Simulation summary

[Pt(C10H12N2O8)]²⁻ dissolved in water, square planar, singlet, ligand bound by 2 amine N and 2 carboxyl O; ligand, in any protonation state: ethylenediaminetetraacetate / B3LYP-D4/C-PCM with no outer waters / zero-point vibrational energy 625.9 kJ/mol / ligancy of Pt 4
aqueous [WO2F4]³⁻, distorted octahedral, doublet / B3LYP-D4/C-PCM with no outer waters / zero-point vibrational energy 30.0 kJ/mol / ligancy of W 6
[Sn(SO4)2]²⁻ dissolved in water, distorted pyramidal, with the ion at the apex, singlet, ligand bound by 4 sulfuryl O; ligand, in any protonation state: sulfate / B3LYP-D4/C-PCM with no outer waters / zero-point vibrational energy 85.9 kJ/mol / ligancy of Sn 4